the gas-phase reaction MgCp(iBu) → MgCp + iBu
functional: a collision-limit estimate on ωB97M(2)//PBE0-D3(BJ)
remark: not checked against measurements
upper bound on log10(k∞/s⁻¹) at 200 °C: -8.8
upper bound on log10(k∞/s⁻¹) at 300 °C: -3.9
upper bound on log10(k∞/s⁻¹) at 400 °C: -0.5

CH2N* → HCN* + H* on the Si/Ti-terminated C54-TiSi2(131) surface (lattice parameters a < b < c)
functional: harmonic transition-state theory on optB88-vdW//rev-vdW-DF2
remark: the same calculation in rev-vdW-DF2 missed its lab check on barriers
log10(k_1/s⁻¹), forward step, T = 200 °C: 1.4
log10(k_1/s⁻¹), forward step, T = 300 °C: 3.4
log10(k_1/s⁻¹), forward step, T = 400 °C: 4.9

the gas-phase dissociative ionization e⁻ + Ga(CH2tBu)Cl2 → GaCl2 + CH2tBu⁺ (rearranged) + 2 e⁻
functional: ωB97M-V//ωB97X-D3(BJ)
remark: not checked against measurements
0 K thermochemical threshold energy: 9.53 eV

missing O atom with H added, near the boundary of amorphous HfO2 on amorphous InGa3Zn2O8, z = 1.0 Å into amorphous HfO2, with z = 0 at interface 1
functional: HISS
remark: one site in one model; one charge is only metastable; the passivant doesn't stay bonded at the defect; includes a wider rearrangement of the stack; the same calculation in HSE06 missed its lab check
defect level (+3/+1) above E_V of a-InGa3Zn2O8: 4.17 eV